First-principles data

When the fourth transition state in the aqueous cleavage of the Si-O bond of Si(OH)2F-OSiH3 (a cluster model of SiO2) by acid hydrolysis with H3O⁺ (4 further explicit waters, etchant at 1 mol/L, associative path; at this point: Si-O breaks) is calculated with ωB97M-V/SMD//B3LYP-D4, the Si-O Wiberg bond order (bond to the leaving group) is 0.19, the intrinsic atomic orbital charge on the central Si is 1.97 e and the intrinsic atomic orbital charge on the leaving O is -0.87 e.
We ran ωB97M-V/SMD//B3LYP-D4 on the third transition state in the aqueous cleavage of the Si-O bond of Si(OH)2F-OSiH3 (a cluster model of SiO2) by acid hydrolysis with H3O⁺ (2 further explicit waters, etchant at 1 mol/L, associative path; at this point: Si-O breaks) and found that its Si-O Wiberg bond order (bond to the leaving group) is 0.19, its intrinsic atomic orbital charge on the central Si is 1.98 e and its intrinsic atomic orbital charge on the leaving O is -0.86 e.